## LaZrPd₄Al₂ [P-6m2]
r²SCAN results
Zr NQCC (absolute value): 25.9 MHz
highest-frequency Zr NQR line: 7.76 MHz
electric field gradient V_zz at Al: 3.54 ×10²¹ V/m²
(V_xx − V_yy)/V_zz at the Al site: 0.00
Al NQCC (absolute value): 12.5 MHz
highest-frequency Al NQR line: 3.76 MHz